Calculated properties

SrZn₁₁Al (C2/m) was studied in DFT (r2SCAN), where its states at the Fermi level equals 0.21 per eV per atom.
Bi₂AuNpO₈ (P-1) was studied in DFT (r2SCAN), where its nearest neighbours (Np–O) equals 1.86 Å, its nearest neighbours (Au–O) equals 2.00 Å and its nearest neighbours (Bi–O) equals 2.17 Å.
Ba3Sb2F (Cmcm) was studied in r2SCAN+rVV10, where its mean Bader basin volume (Ba) equals 28.8 Å³, its mean Bader basin volume (Sb) equals 51.7 Å³ and its mean Bader basin volume (F) equals 16.2 Å³.
Na3Pu2SnS6 (C2/m) was studied in hybrid DFT (HSE06), where its theoretical gap of one spin equals 3.36 eV.
Within DFT (r2SCAN), KMn₅Se₈ (C2/m) is found to have an electrons per atom (filled shells, K 3p) of 6.0, a band centre from the Fermi level (filled shells, K 3p) of -14.48 eV, an electrons per atom (filled shells, Mn 3d) of 5.3, a band centre from the Fermi level (filled shells, Mn 3d) of -3.61 eV, an electrons per atom (filled shells, Se 4p) of 4.8 and a band centre from the Fermi level (filled shells, Se 4p) of -3.15 eV.
SrAg₂F₆ (P2₁/m) was studied in hybrid DFT (HSE06), where its sizes of the largest moments within atomic spheres (Ag) equals 0.60 μB and its sizes of the largest moments within atomic spheres (F) equals 0.13 μB.
Within r2SCAN+U, Ca₂Cr(PO₄)₂·2H₂O (P-1) is found to have a mean Bader charge (Ca) of 1.66 e, a mean Bader charge (Cr) of 1.54 e, a mean Bader charge (H) of 0.65 e, a mean Bader charge (P) of 3.86 e and a mean Bader charge (O) of -1.52 e.
Rb2ScInO4 (P-3m1) was studied in DFT (r2SCAN), where its electron density of states mass equals 0.56 m_e, its effective density of conduction states at 300 K equals 1e+19 per cm³, its distance to the next conduction band equals 1.68 eV, its hole mass equals 4.2 m_e, its hole density of states mass equals 11 m_e and its effective density of valence states at 300 K equals 9.1e+20 per cm³.